PBE with spin-orbit coupling gives Bi2InPSe3 [P3m1] a valley splitting of the valence edge in PBE of 0.000 meV.